DFT results

C on O's site in a stack of monoclinic HfO2(001) between TaN(001) electrodes, 2.2 Å from the outermost electrode layer at interface 1, site with 2 Hf + 1 Ta nearest neighbours, areal density 7.5×10¹³ cm⁻²
functional: r2SCAN
remark: one site in one model; not checked against measurements
formation energy E_form at the metal electrode's Fermi level (chemical potentials from graphite and the O2 molecule): 5.13 eV

GaAs, arsenic-on-gallium antisite (As_Ga), total magnetic moment 1 μB for q = +1 and 0 μB for q = 0
functional: r2SCAN
remark: this level is far from its measurements; such energies were too low in their lab check
vertical photoluminescence energy for electron capture at charge +1: 0.26 eV
E_opt (vertical), electron photoionization to the conduction band from charge 0: 0.47 eV
Eem^vert (h⁺ capture, initial q = 0): 0.48 eV
E_abs for hole photoemission to the valence band from q = +1 (vertical): 0.70 eV